Ca3In2 in P4/mbm
functional: AM05
ΔH<sub>f</sub>: -0.42 eV/atom

NaBiO<sub>3</sub> in R3c, No. 161, relaxed from the Cc phase
functional: LDA
ΔH<sub>f</sub>: -1.19 eV/atom

Li4AsI in I4/mmm
functional: PET-OMAD-S (machine-learned potential)
ΔH<sub>f</sub>: -0.58 eV/atom

RuNi3Si8 in Cmmm
functional: PET-OMat-S (machine-learned potential)
ΔH<sub>f</sub>: -0.35 eV/atom

In4Se3S in P3m1
functional: PET-MAD-S 1.6+D3(BJ) (machine-learned potential)
ΔH<sub>f</sub>: -0.69 eV/atom

Ga<sub>2</sub>AlN<sub>3</sub> in Cm, No. 8
functional: MACE-MPA-0 (machine-learned potential)
ΔH<sub>f</sub>: -0.84 eV/atom

MgGeO<sub>2</sub> in Cmc2<sub>1</sub>, No. 36
functional: rev-vdW-DF2
ΔH<sub>f</sub>: -1.91 eV/atom

ordered Cd<sub>0.75</sub>Mg<sub>0.25</sub>S<sub>0.75</sub>Se<sub>0.25</sub> in P3m1, No. 156
functional: r²SCAN
remark: doubtful: it includes the strain energy of another functional's geometry
ΔH<sub>f</sub>: -1.00 eV/atom